Compound  Symmetry  System  Functional  Calculated energy gap [eV]  experiment
delta-AuSn  P63/mmc  uniaxial strain ε = +2% along [1-100]  HISS  0.00  unstrained AuSn (B8_1, P63/mmc): band gap 0 eV (a metal, no gap)